bare W(110) surface, Si atom (in SiH; bonded to H, and to 4 W of the surface) of the adsorbed product of the step SiH2* → SiH* + H* (earlier: SiH4 dissociates at its bond to H, then the fragment gives H to the face), adsorbed at an areal density of 0.88/nm²
functional: r²SCAN+rVV10
remark: the product may have lower forms
Si–H bond length: 1.49 Å
smallest r(Si–W) to a substrate atom: 2.45 Å
longest Si–W bond length to the surface: 2.84 Å
height h above the top non-H atom of the adsorbate-free slab: 1.8 Å

bare AlN(10-10), Si atom (in Cl2HSi; bonded to H and 2 Cl, and to N of the surface) of reacted SiHCl3 (split into Cl2HSi (on Al and N) and Cl (on Al)), coverage 1.08 per nm²
functional: r²SCAN+rVV10
remark: other products may be lower
Si–H bond length: 1.46 Å
shortest Si–Cl bond length: 2.04 Å
maximum Si–Cl bond length: 2.24 Å
Si–N bond length to the surface: 1.72 Å
height h above the top non-H atom of the adsorbate-free slab: 1.9 Å